originally adsorbate-free Si(100) with buckled dimer rows in p(2×2) order, with 1.7 H nm⁻² added by adsorption, periodic surface cell, 1.18 nm² in area by r2SCAN+rVV10 (remark: from a provisional projection) => initial-state average ICOHP of the back bonds to Si left unbroken, for surface Si that gains 1 added H neighbors -5.59 eV, final-state average ICOHP of the unbroken back bonds to Si of surface Si atoms having 1 added H neighbors -5.32 eV